Cd2Hg2ZnS5 (space group I-4m2) / PBEsol0 (remark: without LO-TO splitting) / highest phonon wavenumber at q = 0 (without LO–TO splitting): 309 cm⁻¹